Calculated properties

compound  space group  case  method  remark  smallest-magnitude principal value of the ²⁷Al hyperfine tensor [MHz]  aluminum-27 A-tensor principal value ranked second by magnitude [MHz]  aluminum-27 A-tensor principal value with the largest magnitude [MHz]
wurtzite AlN  P6₃mc, No. 186  Vac(N)-Be(Al) pair, charge +1, spin 1/2, about Cs symmetry, nucleus: Al with 3 N at 1.82 to 1.83 Å, 3.45 Å from the atom with the most spin  DFT-HSE06  the isotropic part lacks core polarization  0.39  0.52  23.2